| Compound | Space group | System | Theory | Remark | Result |
|---|---|---|---|---|---|
| surface reaction Si₃H₈* + Br* → SiH₃SiH₂SiH₂* + HBr* on ScSi(010) (setting c < a < b) with a mixed Sc/Si surface termination | - | - | rev-vdW-DF2 | not checked against measurements; an adsorbate has partly split | energy of reaction with all species adsorbed separately 2.28 eV |
| monoclinic ZrO2 | P21/c | La on Zr's site next to interstitial H, charge -1, spin 1/2, about C1 symmetry, nucleus: Zr with 7 O at 2.04 to 2.26 Å, 3.34 Å from the atom with the most spin | r2SCAN on HSE06 geometries | hardly checked against measurements for such a metal; this charge is never the stable one; the orbital term is left out, and may be large; the isotropic part lacks core polarization; in a test radical the isotropic part was over 25% off the all-electron value | ⁹¹Zr anisotropic hyperfine coupling constant b (A∥ = a + 2b) -1.60 MHz |
| monoclinic HfO2 | P21/c | Sr on Hf's site next to interstitial Cu, charge -1 | r2SCAN | such values missed their lab check | initial-state ΔBE(O 1s) vs. defect-free crystal (single atom at r = 3.2 Å from defect center) 0.41 eV; initial-state ΔBE(O 1s) vs. defect-free crystal (single atom at r = 3.4 Å from defect center) -0.55 eV; initial-state ΔBE(O 1s) vs. defect-free crystal (single atom at r = 3.5 Å from defect center) -0.14 eV; initial-state ΔBE(O 1s) vs. defect-free crystal (single atom at r = 3.7 Å from defect center) -0.63 eV; initial-state ΔBE(O 1s) vs. defect-free crystal (single atom at r = 3.8 Å from defect center) -0.15 eV; initial-state ΔBE(O 1s) vs. defect-free crystal (single atom at r = 4.3 Å from defect center) -0.48 eV |
| CHF₃ adsorbed on α-cristobalite SiO₂(101) with 4.9 F per nm² | - | coverage 0.61 per nm², intact | r2SCAN+rVV10 | - | Q_Bader(adsorbate), net -0.01 e; adsorption-induced vacuum level shift -0.07 eV |
| V_Si near the SiO₂/Si(111) interface | - | 0.9 Å into the Si from interface 1, at a site bonded to 1 O + 3 Si | r2SCAN | one site in one model; shallow levels aren't counted; includes a wider rearrangement of the stack; the carrier is trapped on other atoms nearby; its rebonding leaves an atom further out short of a bond; a broken-symmetry spin state | q(E_F = E_VBM), Si 0.00 e |
| interstitial Y solute atom in amorphous Si:H with c_H = 10 at.% | - | Fermi level at mid-gap | r2SCAN | not checked against measurements; a learned potential made the glass | minimum-energy charge state q 1 e |
| a single Nb adatom at a B step (with a triangular microfacet) of Ti(0001) | - | - | RPBE | the same calculation in r2SCAN+rVV10 missed its lab check on barriers; the adatom is metastable, as it's lower once it enters or rearranges the surface; the program warned about an electronic state | descent saddle-point energy for the exchange mechanism, relative to the upper-edge adsorption site 0.201 eV; saddle-point energy for step descent by exchange relative to the terrace-diffusion saddle point 0.109 eV |
| Ga7AlAs8 | F-43m | Si on As's site, an ordered alloy, on the 16e site with 4 Ga neighbours at a mean 2.46 Å, with the pure elements as reservoirs | HSE06 | not checked against measurements | formation energy with the Fermi level at midgap 1.28 eV; ground-state defect charge for E_F − E_V = E_g/2 -1 e; charge-state 0 formation energy (E_F at the VB maximum) 1.90 eV; charge-state -1 formation energy (E_F at the VB maximum) 2.03 eV |
| fluorinated bixbyite Y₂O₃(111) at a bridging F coverage of 3.1 nm⁻² | - | O atom (in CHO2; bonded to C, and to 2 Y of the surface) of reacted HCOOH (split into CHO2 (on Y) and H (on O)), coverage 0.52 per nm² | PBEsol ΔSCF on r2SCAN+rVV10 geometries | its lab check passed, but had no case like this; other products may be lower | binding energy E_b of the oxygen 1s level with respect to the vacuum level of the surface without adsorbates (calibrated to one measured line) 536.95 eV; ΔE_B(O 1s) relative to the substrate line 2.73 eV |
| orthorhombic IrSi | Pnma | interstitial Pd | PBEsol on r2SCAN geometries | not checked against measurements; it pushes an atom of Ir off its site | Pd defect formation energy (reference: elemental bulk Pd) 1.80 eV |
| reaction Ir(MeCp)(chd)* → Ir(MeCp)* + chd* on Ir(100) | - | chd: 1,3-cyclohexadiene | rev-vdW-DF2 | this method puts whole depositions too far uphill; an adsorbate's ring lies on the surface, and has nearly left its metal | energy of reaction with all species adsorbed separately -1.18 eV |
| HfZrO₄ | Cmmm | substitutional Cu on the Zr site | r2SCAN with HSE06 band edges | a further charge may be stable; this method missed its lab check | lower limit of the stable charge states -3 e |
| amorphous In-Ga-Zn-O (In:Ga:Zn = 1:3:2) | - | Zn atom (bonded to 5 O; 3.30 Å from the defect) at an O vacancy (charge +2; the missing O was bonded to 2 Ga and 1 Zn; nearest metals Ga at 1.9 Å, Zn at 2.1 Å, Ga at 2.6 Å, Ga at 3.2 Å and Zn at 3.3 Å) | HSE06 on r2SCAN geometries | such values missed their lab check; a learned potential made the glass; the sign means little, as η is near 1 | ⁶⁷Zn quadrupolar coupling constant C_Q -11.3 MHz |
| amorphous-phase LaAlO₃ | - | one H2 molecule | transition-state theory on r2SCAN on r2SCAN+rVV10 geometries | not checked against measurements; a learned potential made the glass; for the intact gas, which may also react with the glass; uncertain by an order of magnitude or more; a real film may be far more permeable; in some cells the gas reacts beyond the saddle, or a lower path may be missing | log10 P (P in mol m⁻¹ s⁻¹ Pa⁻¹, dilute gas, 25 °C, median of 5 cells) -40.0; log10 P (P in mol m⁻¹ s⁻¹ Pa⁻¹, dilute gas, 200 °C, median of 5 cells) -30.3; log10 P (P in mol m⁻¹ s⁻¹ Pa⁻¹, dilute gas, 400 °C, median of 5 cells) -25.5 |
| reaction TiCl4* → TiCl3* + Cl* on Al-terminated γ-TiAl(110) precovered with 6.6 C2H5 per nm² | - | 1.37 nm² cell | rev-vdW-DF2 | this method missed its lab check on clean surfaces' barriers; the saddle has no imaginary mode on a rigid slab; the surface itself rearranges; the layer rearranges into a higher form than its reference, and a lower one may exist; may include a further rebuilding of the surface | saddle-point energy with respect to the gaseous reactant 1.20 eV |
| gas-phase ligand exchange Ni(Me-amd)2 + SiH2Cl2 → Ni(Me-amd)Cl + SiH2ClN(C(CH3)(NCH3))(CH3) | - | Me-amd: N,N'-dimethylacetamidinate | ωB97X-D3(BJ) | - | length of the newly formed Ni–Cl bond in the first product 2.13 Å; Mayer bond index for the Ni-Cl bond formed in the first product 0.99; first product's Hirshfeld charge on nickel 0.36 e; Si-N distance (new bond, second product) 1.79 Å; MBO of the newly formed Si–N bond in product 2 1.37; Hirshfeld charge on Si in the second product 0.33 e |